We ran HSE06@PBE on the (010) surface of SnGeSiN4 [P21/m] (7.8 Å film) and found that its CBM depth below vacuum is 5.17 eV.
We ran revPBE on a CsCl-type ScCu(110) slab (4.6 Å thick film) and found that its electronic DOS in a window of about ±0.2 eV centered on the Fermi energy is 1.045 states/eV per atom.
When the (010) surface of PbSO3 [P21/m] (10.6 Å film) is calculated with SCAN, the calculated band gap is 3.40 eV.
We ran DFT-HSE06 on ordered W0.5Mo0.5O3 [P4cc] and found that its calculated widest DOS gap near the Fermi level EF is 1.935 eV and its calculated energy separation between the highest filled and lowest empty states is 1.935 eV.